Calculated properties

- conversion of adsorbed CH3C(CH)CHC(CH)CH3 and adsorbed oxygen into adsorbed CH3C(C)CHC(CH)CH3 and adsorbed OH on Ru(10-15): rev-vdW-DF2 (remark: not checked against measurements) reaction energy (each species adsorbed separately) -0.38 eV
- conversion of adsorbed MoCl5 and adsorbed silicon into adsorbed MoCl4 and adsorbed SiCl on Mo(111): r²SCAN+rVV10//rev-vdW-DF2 (remark: this method puts whole depositions too far uphill) reaction energy (each species adsorbed separately) 0.79 eV